{"compound": "MgRuNiAl", "space_group": "F-43m", "method": "PBEsol", "density of states within about 0.2 eV of the Fermi level [states/eV per atom]": 0.397, "mean Fermi velocity [10⁵ m/s]": 5.833, "shear modulus (Hill average) [GPa]": 87.65, "Young's modulus (Hill average) [GPa]": 221.5, "elastic constant C11 [GPa]": 246.5, "elastic constant C12 [GPa]": 110.9}
{"compound": "rock-salt InAs", "space_group": "Fm-3m", "system": "-3% uniaxial strain parallel to [110]", "method": "r2SCAN", "density of states within about 0.2 eV of the Fermi level [states/eV per atom]": 0.522, "mean Fermi velocity [10⁵ m/s]": 7.910, "uniaxial stress, positive in tension [GPa]": -2.735}
{"compound": "Fe3Si", "space_group": "Fm-3m", "system": "-0.8% uniaxial strain along [001]", "method": "MVS", "density of states within about 0.2 eV of the Fermi level [states/eV per atom]": 0.747, "mean Fermi velocity [10⁵ m/s]": 3.974, "spin polarisation near the Fermi level [%]": -53.36, "largest spin moment on one atom [μB]": 2.717, "measured": "unstrained Fe3Si (DO3, Fm-3m): ordered moment 2.3 μB (for Fe, B site, neutron diffraction)"}
{"compound": "Sc2WC2", "space_group": "C2/c", "method": "optB86b-vdW", "density of states within about 0.2 eV of the Fermi level [states/eV per atom]": 0.476}
{"compound": "K3O4Cl", "space_group": "I4/mmm", "method": "HSE06", "density of states within about 0.2 eV of the Fermi level [states/eV per atom]": 1.154}
{"compound": "TaTi3Mo4", "space_group": "Pmm2", "method": "r2SCAN", "density of states within about 0.2 eV of the Fermi level [states/eV per atom]": 0.987}
{"compound": "V2O", "space_group": "P-3m1", "method": "r2SCAN", "density of states within about 0.2 eV of the Fermi level [states/eV per atom]": 0.645, "mean Fermi velocity [10⁵ m/s]": 2.624}
{"compound": "NbMoRuPt", "space_group": "Ama2", "method": "rev-vdW-DF2", "density of states within about 0.2 eV of the Fermi level [states/eV per atom]": 0.957}
{"compound": "Nb8Ga", "space_group": "Fmmm", "method": "rev-vdW-DF2", "density of states within about 0.2 eV of the Fermi level [states/eV per atom]": 0.927}
{"compound": "Co2GaGe", "space_group": "Fm-3m", "method": "PBEsol", "density of states within about 0.2 eV of the Fermi level [states/eV per atom]": 0.403, "mean Fermi velocity [10⁵ m/s]": 4.644, "spin polarisation near the Fermi level [%]": 29.31, "largest spin moment on one atom [μB]": 0.641}
{"compound": "Ti3Zn2Sn", "space_group": "P4/mmm", "system": "in the unit cell of Ti3Zn2Ga", "method": "HSEsol", "density of states within about 0.2 eV of the Fermi level [states/eV per atom]": 0.553}
{"compound": "SbRh3", "space_group": "Pm-3m", "system": "(001) plane strained biaxially by +1.2%", "method": "PBEsol+SOC", "density of states within about 0.2 eV of the Fermi level [states/eV per atom]": 0.624, "mean Fermi velocity [10⁵ m/s]": 3.077, "energy relative to the unstrained cell [meV/atom]": 4.197, "mean in-plane stress, positive in tension [GPa]": 3.697}